Compound & Space group & Functional & Result \\
\hline
AgZn2AlO4 & Pmn21 & r2SCAN meta-GGA & ΔH$_{f}$ -1.8 eV/atom \\
monoclinic ordered W$_{4}$Cd$_{0.5}$Zn$_{0.5}$ & C2/m & r2SCAN meta-GGA & crystal density 16.87 g cm⁻³; decomposition energy (negative if stable) 59 meV atom⁻¹; E$_{coh}$ 6.57 eV/atom; N(E$_{F}$) 0.34 per eV per atom \\